Computed values

KSnF3 (Imm2, #44); r2SCAN; E_form -2.62 eV/atom
HgZrTeO6 (P312); r2SCAN; E_form -1.73 eV/atom
Cd2SiTe4 (I-4, #82); r²SCAN+rVV10; E_form -0.33 eV/atom
SrCu2GeSe4 (Ama2, #40); r²SCAN+rVV10; E_form -0.75 eV/atom